vdW-DF-cx predicts that Sc substituting for Ca (next to 12 Al, 3 Ba and 1 Ca) in BaCa3Al8 (space group P3m1) (1 in 9) has a DOS within ~0.4 eV of E$_F$ of 0.516 states/eV per atom.

HSE12s gives the (100) surface of Fe4Pt2Pd3 (space group C2/m) (8.0 Å film) (remark: doubtful: it includes the strain energy of another functional's geometry) a specific surface energy of 1.66 J/m².